First-principles data

PET-OMat-S (machine-learned potential) gives the (11-20) surface of Ti4AlSiC2 (space group P-6m2) (6.1 Å film) a surface energy of 2.22 J/m2.

r²SCAN predicts that the monoclinic AuLiS₂(100) surface (space group #12) (6.7 Å thick film) has a surface energy of 0.22 J/m2.

HSEsol gives the tetragonal In₅Ti₂(100) surface (space group #127) (14.9 Å thick film) (remark: doubtful: it includes the strain energy of another functional's geometry) a surface energy of 1.37 J/m2.

GGA-PBEsol gives the tetragonal SnAu₂(001) surface (space group #139) (12.7 Å thick film) a surface energy of 1.15 J/m2.

GGA-PBEsol gives the monoclinic Pd₂Pt₃Fe₄(001) surface (space group #12) (23.0 Å thick film) a surface energy of 2.44 J/m2.

GGA-PBEsol predicts that the hexagonal Bi₃Au₂(0001) surface (space group #194) (20.0 Å thick film) has a surface energy of 0.58 J/m2.

LDA gives the tetragonal GaCd₂AgSe₄(100) surface (space group #121) (12.0 Å thick film) (remark: doubtful: it includes the strain energy of another functional's geometry) a surface energy of 0.74 J/m2.

GGA-PBEsol predicts that the orthorhombic VBaS₃(110) surface (space group #20) (5.7 Å thick film) has a surface energy of 0.35 J/m2.

HISS gives the tetragonal GeP(110) surface (12.5 Å thick film) (remark: doubtful: it includes the strain energy of another functional's geometry) a surface energy of 0.64 J/m2.

HSE06 predicts that the tetragonal CuTiGeSi(100) surface (space group #129) (3.6 Å thick film) (remark: doubtful: it includes the strain energy of another functional's geometry) has a surface energy of 1.48 J/m2.

r2SCAN+D3(BJ)-ATM predicts that the monoclinic IrSbAs(001) surface (space group #14) (8.8 Å thick film) has a surface energy of 1.47 J/m2.

HSE06 predicts that the tetragonal Sn₄Ir₄In₂Ca(001) surface (space group #121) (14.5 Å thick film) (remark: doubtful: it includes the strain energy of another functional's geometry) has a surface energy of 1.69 J/m2.